Formula; Space group; Case; Method; Result
Tl2Li3Br5(010) slab; C2/m; 8.3 Å slab; HISS; CBM depth below vacuum 2.4 eV
Mg10SeSTe8; C222; -; LMBJ; CBM effective mass 0.29 mₑ